Calculated properties

gas-phase reaction e + SO$_{2}$Br → SO$_{2}$ + Br⁺ + 2e
functional: B2GP-PLYP-D3(BJ)//ωB97X-D3(BJ)
remark: not checked against measurements
thermochemical onset at 0 K: 11.65 eV

gas-phase reaction e + IrH(PF$_{3}$) → Ir(PF$_{3}$) + H⁺ + 2e
functional: r2SCAN-D4//ωB97X-D3(BJ)
remark: not checked against measurements; includes a large, rough spin-orbit shift
thermochemical onset at 0 K: 16.42 eV

gas-phase dissociative ionization e⁻ + ZrMe2 → ZrMe⁺ + CH3 + 2 e⁻
functional: r2SCAN-D4//ωB97X-D3(BJ)
remark: not checked against measurements; a ground state's spin is unsure
thermochemical onset at 0 K: 9.09 eV

e + W(CO)$_{4}$(N$_{2}$) → CO + W(CO)$_{3}$(N$_{2}$)+ + 2e (dissociative ionization, gas phase)
functional: r2SCAN-D4//ωB97X-D3(BJ)
remark: not checked against measurements
thermochemical onset at 0 K: 10.26 eV

gas-phase dissociative ionization e⁻ + GaMe(NHtBu) → Ga(NHtBu) + CH3⁺ + 2 e⁻
functional: ωB97M-V//ωB97X-D3(BJ)
remark: not checked against measurements
thermochemical onset at 0 K: 10.81 eV

gas-phase dissociative ionization e⁻ + 4-CF3C6H4NH2 → C7H4F3⁺ (SMILES FC(F)(F)c1cc[c]cc1) + NH2 + 2 e⁻, parent molecule: 4-(trifluoromethyl)aniline
functional: r2SCAN-D4//ωB97X-D3(BJ)
thermochemical onset at 0 K: 12.98 eV

reaction TiHCl(g) + e⁻ → TiH⁺(g) + Cl(g) + 2e⁻
functional: ωB97M-V//ωB97X-D3(BJ)
remark: not checked against measurements
thermochemical onset at 0 K: 11.40 eV

e + TaCl$_{2}$(NH$_{2}$) → NH$_{2}$ + TaCl$_{2}$+ + 2e (dissociative ionization, gas phase)
functional: B2GP-PLYP-D3(BJ)//ωB97X-D3(BJ)
remark: not checked against measurements; a ground state's spin is unsure
thermochemical onset at 0 K: 12.19 eV

the gas-phase dissociative ionization e⁻ + Ru(allyl)I(CO)2 → RuI(CO)2⁺ + allyl + 2 e⁻
functional: B2GP-PLYP-D3(BJ)//ωB97X-D3(BJ)
remark: not checked against measurements
thermochemical onset at 0 K: 11.03 eV

gas-phase dissociative electron attachment e⁻ + Cu(NMe2)2 → Cu(NMe2) + NMe2⁻
functional: PBE0-D3(BJ)//ωB97X-D3(BJ)
remark: not checked against measurements
thermochemical onset at 0 K: 2.26 eV

gas-phase dissociative electron attachment e⁻ + VO(OMe)2 → VO(OMe) + OCH3⁻
functional: PBE0-D3(BJ)//ωB97X-D3(BJ)
remark: not checked against measurements
thermochemical onset at 0 K: 2.73 eV

gas-phase dissociative ionization e⁻ + GeMeF3 → GeMeF2⁺ + F + 2 e⁻
functional: ωB97M-V//ωB97X-D3(BJ)
remark: not checked against measurements
thermochemical onset at 0 K: 13.72 eV

gas-phase dissociative electron attachment e⁻ + Zr(OMe)4(NH3) → Zr(OMe)3(NH3)⁻ + OCH3
functional: B2GP-PLYP-D3(BJ)//ωB97X-D3(BJ)
remark: not checked against measurements
thermochemical onset at 0 K: 4.89 eV

gas-phase dissociative ionization e⁻ + GaMe(SH) → Ga(SH) + CH3⁺ + 2 e⁻
functional: PBE0-D3(BJ)//ωB97X-D3(BJ)
remark: not checked against measurements
thermochemical onset at 0 K: 11.19 eV

gas-phase dissociative electron attachment e⁻ + AlMe2(iPr) → AlMe(iPr)⁻ + CH3
functional: PBE0-D3(BJ)//ωB97X-D3(BJ)
remark: not checked against measurements
thermochemical onset at 0 K: 2.51 eV

the gas-phase dissociative ionization e⁻ + RuF(CO)2 → RuF(CO)⁺ + CO + 2 e⁻
functional: CCSD(T)//ωB97X-D3(BJ)
remark: not checked against measurements; a ground state's spin is unsure
thermochemical onset at 0 K: 11.06 eV

the gas-phase dissociative ionization e⁻ + MoH2Cl3 → MoH2Cl2⁺ (rearranged) + Cl + 2 e⁻
functional: B2GP-PLYP-D3(BJ)//ωB97X-D3(BJ)
remark: not checked against measurements; a ground state's spin is unsure
thermochemical onset at 0 K: 12.03 eV

the gas-phase dissociative electron attachment e⁻ + IrMeF3 → IrF3 + CH3⁻
functional: r2SCAN-D4//ωB97X-D3(BJ)
remark: not checked against measurements; a ground state's spin is unsure
thermochemical onset at 0 K: 2.44 eV

the gas-phase dissociative ionization e⁻ + Zr(O)H → ZrO⁺ + H + 2 e⁻
functional: CCSD(T)//ωB97X-D3(BJ)
remark: not checked against measurements; some of this molecule's thresholds have a large triples correction
thermochemical onset at 0 K: 9.57 eV

the gas-phase dissociative ionization e⁻ + BH2Et → BHEt⁺ + H + 2 e⁻
functional: PBE0-D3(BJ)//ωB97X-D3(BJ)
remark: not checked against measurements
thermochemical onset at 0 K: 11.18 eV

the gas-phase ion-pair formation e⁻ + WOCl4(NCMe) → WOCl3(NCMe)⁺ + Cl⁻ + e⁻, NCMe: acetonitrile
functional: r2SCAN-D4//ωB97X-D3(BJ)
remark: not checked against measurements
thermochemical onset at 0 K: 6.44 eV

gas-phase dissociative electron attachment e⁻ + TaMe2 → TaMe + CH3⁻
functional: ωB97M-V//ωB97X-D3(BJ)
remark: not checked against measurements
thermochemical onset at 0 K: 3.00 eV

polar dissociation of an isolated RuF(CO)$_{2}$ molecule to RuF(CO)⁻ and CO⁺ by electron impact
functional: ωB97M-V//ωB97X-D3(BJ)
remark: not checked against measurements
thermochemical onset at 0 K: 14.10 eV

dissociation of an isolated B$_{2}$Cl$_{4}$ molecule into BCl$_{2}$BCl and Cl⁻ upon capture of a free electron, parent molecule: diboron tetrachloride
functional: ωB97M-V//ωB97X-D3(BJ)
remark: not checked against measurements
thermochemical onset at 0 K: 1.15 eV